Calculated properties

| Crystal | Space group | Method | Result |
|---|---|---|---|
| BaCo$_{2}$Ga$_{3}$Al$_{6}$ | P6/mmm | r²SCAN | electrons per atom (filled shells, Ga 4p) 2.2; band centre from the Fermi level (filled shells, Ga 4p) -4.01 eV; electrons per atom (filled shells, Al 3p) 2.2; band centre from the Fermi level (filled shells, Al 3p) -3.55 eV |
| BaCaAu4Bi2 | R-3m | r2SCAN+rVV10 | electrons per atom (filled shells, Bi 6p) 3.8; band centre from the Fermi level (filled shells, Bi 6p) -3.15 eV |
| C$_{6}$H$_{6}$N$_{2}$O$_{5}$ | P-1 | r2SCAN+rVV10 | electrons per atom (filled shells, N 2p) 3.2; band centre from the valence band top (filled shells, N 2p) -3.63 eV |
| Sr3ScRhO6 | R-3c | r²SCAN | electrons per atom (filled shells, Sc 3d) 1.3; band centre from the valence band top (filled shells, Sc 3d) -3.40 eV; electrons per atom (filled shells, Rh 4d) 7.3; band centre from the valence band top (filled shells, Rh 4d) -2.47 eV; electrons per atom (filled shells, O 2p) 5.1; band centre from the valence band top (filled shells, O 2p) -3.12 eV |